DFT results

[HSE06 on r2SCAN geometries] amorphous gallium zinc oxide with an atomic Ga:Zn ratio of 1:5, O atom (bonded to 1 Ga and 2 Zn; 2.96 Å from the defect) at interstitial H (charge +1; as a hydroxyl; nearest metals Zn at 2.3 Å, Zn at 2.4 Å, Zn at 2.4 Å, Ga at 2.6 Å and Zn at 3.1 Å) (remark: such values missed their lab check; a learned potential made the glass; includes a lasting rearrangement of the glass): ¹⁷O quadrupolar coupling constant C_Q = 4.75 MHz